r²SCAN+U predicts that GaCrO3 (No. 155) has a shear modulus of 116 GPa and a Young's modulus of elasticity of 299 GPa.
r²SCAN gives Sr3SbBr3 (No. 11) a theoretical density of 3.87 g/cm3 and a cohesive energy of the solid of 3.71 eV per atom.
r²SCAN gives Zr35Te (No. 187) a shear modulus of 36 GPa and a Young's modulus of elasticity of 95 GPa.
r²SCAN predicts that In2W2O7 (No. 55) has a heat of formation of -1.91 eV per atom.
HSE06, as a correction to r²SCAN+rVV10 predicts that the Ba2AsF(102) surface (No. 122) (remark: about 0.6 eV less on a face of like energy) has a HSE06 depth of the valence band maximum below the vacuum level of 2.56 eV and an EA (HSE06, most stable surface) of 1.22 eV.
r²SCAN predicts that stannite Cu2HgSiTe4 (No. 121) has a theoretical min. direct gap of 0.32 eV.
r²SCAN gives the PdBi2(101) surface (No. 58) a surface energy σ of 0.47 J/m².
r²SCAN gives Lu2Co3CuB4 (P-4m2) a largest atomic magnetic moment of 1.03 Bohr magnetons, a net magnetization of 0.00 T, a magnitude of the spin polarisation of the Fermi-level density of states of 0.00 % and a ferromagnetic stabilization energy relative to the lowest competing magnetic order of -36.4 meV per magnetic atom.
r²SCAN+rVV10 gives the BiInSe2(001) surface (No. 11) a surface energy σ of 0.26 J/m².
r²SCAN gives the ScSn2(22-43) surface (No. 180) a surface energy σ of 0.82 J/m².
HSE predicts that KC2HO2N10·H2O (No. 14) has a theoretical bandgap energy of 4.36 eV.
r²SCAN predicts that NdMo2Fe10 (No. 71) has an elongation of the Wulff polyhedron of 1.03, a flatness of the Wulff construction of 1.02, a fractional area of the dominant set of symmetry-equivalent faces on the Wulff polyhedron of 26 %, a mean surface energy of the equilibrium morphology of 2.21 J/m², a 5 nm particle formation energy of 0.337 eV per atom and a sphericity of the equilibrium crystal shape of 0.96.